With HSE06 on r2SCAN geometries, we obtain for Pb on Si's site at the antiphase boundary on (110) in SiC (F-43m) (after sliding sideways from the ideal structure, charge 0) (remark: not checked against measurements; the reference site may not be converged) a segregation energy (on the site nearest the fault plane, negative if bound) of -0.279 eV and a segregation energy (on the lowest site near the fault, negative if bound) of -0.315 eV.